First-principles data

At the r²SCAN+rVV10 level, the etch step (*O)3Si(OH) + HF(g) + H2O(g) → (*O)2SiF(OH) + *OH + H2O(g) (HF breaking the Si-O back bond, with H2O as the proton's relay) on amorphous SiO2 surface with an OH density of 4.1 nm⁻² (four-coordinate silicon site, initial bond distances to oxygen 1.60, 1.63, 1.64 and 1.64 Å, 1.45 nm² cell) (remark: not checked against measurements; a better way to the gas may need less; one patch of a glass that a learned potential made; one site of one small amorphous model; the surface is metastable, as it has a lower form) shows a desorption energy of the gaseous product of 0.73 eV.